GaS in R-3m, Sc substituting for Ga, 1 in 14 by LDA (remark: doubtful: it includes the strain energy of another functional's geometry) => substitution energy -1.22 eV
Mo1 S1 Te3 W1 in No. 8, Sb dopant on a Te site (site 1 of 3), 1 in 12 by rVV10 (remark: doubtful: it relaxed to a cell whose proportions differ from the given one's by over 8%) => substitution energy 1.01 eV
Ir2Cu3Al5 in C2/m, Zn substituting for Cu (10-fold site), 1 in 12 by HSE => substitution energy 0.05 eV
Au1 Cu1 Ga2 O4 in No. 187, Ni dopant on a Cu site, 1 in 4 by BEEF-vdW => substitution energy 0.70 eV
wurtzite cadmium(II) selenide in No. 186, Re dopant on a Cd site, 1 in 18 by HSE (remark: doubtful: it includes the strain energy of another functional's geometry) => substitution energy 4.89 eV
In1 Rh3 in No. 139, Tl dopant on an In site, 1 in 8 by r²SCAN => substitution energy 1.28 eV
Pt4PdNi3Ge8 in Cm, Cu substituting for Ni (site 3 of 3), 1 in 6 by HSE => substitution energy 1.12 eV
Pd3 Se2 in No. 63, S dopant on a Se site (8-fold site), 1 in 12 by r²SCAN => substitution energy 0.22 eV
zinc-blende beryllium selenide, Ag dopant on a Be site, 1 in 27 by OFR2 (remark: doubtful: it includes the strain energy of another functional's geometry) => substitution energy 2.82 eV
Ag3 Au8 Sr1 in No. 8, Zn dopant on an Ag site (next to 3 Ag, 12 Au and 1 Sr), 1 in 9 by GGA-PBEsol => substitution energy 0.07 eV
Ti6CuAl5 in Cmmm, Hf substituting for Ti (next to 6 Al, 2 Cu and 4 Ti), 1 in 18 by r²SCAN => substitution energy 0.27 eV
beta′-Mg9Si5, Zn dopant on a Si site (site 2 of 3), 1 in 10 by BEEF-vdW => substitution energy 0.55 eV
CaSnN2 in I-42d, O substituting for N, 1 in 16 by HSE (remark: doubtful: it includes the strain energy of another functional's geometry) => substitution energy -1.79 eV
RbLiTe in P4/nmm, Cs substituting for Rb, 1 in 16 by AM05 (remark: doubtful: it includes the strain energy of another functional's geometry) => substitution energy 0.01 eV
Ca3Ag2Zn in C2/m, Cd substituting for Ag, 1 in 8 by rev-vdW-DF2 (remark: doubtful: it includes the strain energy of another functional's geometry) => substitution energy -0.02 eV
TiAl3-type Pd3In in I4/mmm, Hg substituting for In, 1 in 8 by HSE => substitution energy 1.34 eV
In2AlAs3 in P1, Zn substituting for In (site 1 of 4), 1 in 12 by GGA-PBEsol => substitution energy 0.48 eV
At6 Fr2 Th1 in No. 225, Cl dopant on an At site, 1 in 24 by PET-MAD-S 1.6 (machine-learned potential) => substitution energy -1.24 eV
Al1 O6 Sc3 in No. 12, Y dopant on a Sc site (5-fold site), 1 in 12 by GGA-PBEsol => substitution energy -0.46 eV
rhombohedral barium titanium oxide in No. 160, Si dopant on an O site, 1 in 21 by r²SCAN => substitution energy 10.13 eV
InSbS in C2/m, Te substituting for S, 1 in 12 by rVV10 => substitution energy 0.72 eV
Nb6IrNi in Pm-3, Au substituting for Ir, 1 in 4 by OFR2 (remark: doubtful: it includes the strain energy of another functional's geometry) => substitution energy 1.44 eV
Ni2In-type MnCoGe, Ga dopant on a Co site, 1 in 12 by PET-OMat-S (machine-learned potential) => substitution energy 1.30 eV
Pb4 S1 Se2 Te1 in No. 65, As dopant on a Se site, 1 in 8 by r²SCAN => substitution energy 1.81 eV